- charge-compensated Mn-doped tetragonal HfO2 (P42/nmc) with Mn on 6.25% of cation sites and vacancies on 3.12% of O sites, fully relaxed, single Hf30Mn2O62 SQS: PBEsol (remark: not checked against measurements; the tetragonal cell is distorted, and is tetragonal only on average) mean optical permittivity 5.14